Computed values

| crystal | symmetry | case | method | remark | result |
|---|---|---|---|---|---|
| Ag1 Sb1 Te1 | Pnma | - | SevenNet-l3i5 (machine-learned potential) | without LO-TO splitting | maximum zone-center phonon frequency (no LO-TO splitting) 164 1/cm |
| Cu1 O3 Sc1 | R-3c | at the lattice parameters of GdCuO3 | DFT (r2SCAN) | - | calculated bandgap energy 0.00 eV |
| La2Ir | R-3m | - | DFT-PBEsol | doubtful | length of lattice vector c 16.80 Å |
| Te1 Zr2 | Cmcm | - | rMS-RPBEl | - | density of states N(E) averaged over approximately E_F ± 0.2 eV 0.660 states/eV per atom |